| compound | system | theory | remark | average ICOHP of intact back bonds to Ni and Si before modification, for surface Si that bonds to 1 added H [eV] | mean ICOHP of the retained back-bonds between surface Si bound to 1 newly introduced H and its Ni and Si neighbours, following modification [eV] |
|---|---|---|---|---|---|
| (010) surface of NiSi (indexed in Pnma with b as the shortest axis), initially clean, following adsorption of 0.9 hydrogen atoms per nm² | cell area 1.13 nm² | r2SCAN+rVV10 | from a provisional projection; the starting surface has a lower form | -2.53 | -2.35 |